Calculated properties

[ωB97X-D3(BJ)] the transition state of the gas-phase ligand exchange InF3 + GeH4 → InHF2 + GeH3F, singlet path: Ge-F distance (forming bond) = 2.04 Å, MBO of the forming Ge–F bond = 0.40